DFT results

Task: estimate the a collision-limit estimate on CCSD(T)//PBE0-D3(BJ) result for the gas-phase reaction GeCl3(NEt2) → GeCl3 + NEt2 (remark: not checked against measurements).
Answer: common logarithm of an upper bound on the high-pressure-limit rate constant in s⁻¹ at 200 °C -14.7, common logarithm of an upper bound on the high-pressure-limit rate constant in s⁻¹ at 300 °C -8.7 and common logarithm of an upper bound on the high-pressure-limit rate constant in s⁻¹ at 400 °C -4.5

Q: What does detailed balance with unit sticking on RPBE//rev-vdW-DF2 give for HN(CH3)2* on Al-terminated θ-CuAl2(001) (remark: the same calculation in rev-vdW-DF2 missed its lab check on binding energies)?
A: The log10 of the rate constant for desorption in s⁻¹ at 200 °C is 12.0, the log10 of the rate constant for desorption in s⁻¹ at 300 °C is 12.8 and the log10 of the rate constant for desorption in s⁻¹ at 400 °C is 13.3.

Task: estimate the HSE result for molecular O2 at an interstitial site in a-In-Zn-O (In:Zn atomic ratio 1:3) (at a site beside a void where it rests at charge 0 as a triplet O2 molecule, with O bonded to Zn at 2.23 Å, and O bonded to In at 2.48 Å, Fermi level at the conduction band minimum, against O2 gas) (remark: a learned potential made the glass; not checked against measurements, and a related check on crystals missed; without dispersion; one site in one model).
Answer: E_form, charge state 0 2.00 eV, E_form, charge state -1 0.80 eV and E_form, charge state -2 0.64 eV

Q: What does HSE give for Ti on Si's site in 4H-SiC [P63mc] (on the 2a site with 4 C neighbours at a mean 1.88 Å) (remark: this method missed its lab check on levels)?
A: The ZPL (h⁺ capture at q = -1) is 2.95 eV, the reorganisation energy λ for hole capture by a centre of charge -1 is 0.42 eV, the average vibrational quantum for hole capture by a center of charge -1 is 91 meV, the Huang–Rhys factor S (lower bound, hole capture, q = -1) is 4.6, the classical hole capture barrier (q = -1) is 3.78 eV and the luminescence band maximum for radiative capture of a hole by the defect with charge -1 is 2.53 eV.